Simulation summary

Compound, Symmetry, System, Functional, Inertial (conductivity) effective mass at 10²¹ electrons/cm³ and 600 K [m_0], "n-type Fermi surface complexity factor Nv*K* (10²¹ cm⁻³, 600 K)", "n-type PF_max (best axis, 600 K, τ = 10 fs) [μW/(cm K²)]", Hole conductivity effective mass at p = 10²¹ cm⁻³ and 600 K [m_0], Fermi surface complexity factor at a hole concentration of 10²¹ cm⁻³ and 600 K, "p-type PF_max (best axis, 600 K, τ = 10 fs) [μW/(cm K²)]"
ScCl3, R-3, "temperature: 600, doping: 21", r2SCAN, 7.25, 1.0, 35.4, 3.78, 0.8, 25.6
vacancy-ordered double perovskite K2PdCl6, Fm-3m, "temperature: 600, doping: 21", r2SCAN, 0.98, 1.6, 22.9, 2.09, 3.0, 47.5
Tl2SeCl6, Fm-3m, "temperature: 600, doping: 21", r2SCAN, 0.80, 2.2, 30.8, 4.02, 1.3, 28.0